Computed values

When CH3CH(CH3)OH* → CH3CH(CH3)O* + H* on Ru(0001) with 1.3 1,5-cyclooctadiene molecules per nm² preadsorbed (1.59 nm² cell, cod: 1,5-cyclooctadiene) is calculated with r2SCAN+rVV10//rev-vdW-DF2 (remark: the same calculation in rev-vdW-DF2 missed its lab check on clean surfaces' barriers; any barrier to entering the layer is left out), the energy of the transition state relative to the gas-phase reactant is -0.33 eV.
We ran RPBE//rev-vdW-DF2 on the reaction MoCp2Cl2* → Mo(cyclo[CCHCHCHCH])CpCl2* + H* on Mo(110) precovered with 3.4 C2H5 per nm² (slab cell with a surface area of 1.75 nm²) (remark: any barrier to entering the layer is left out; further bonds break past the saddle) and found that its energy of the transition state relative to the gas-phase reactant is 0.52 eV.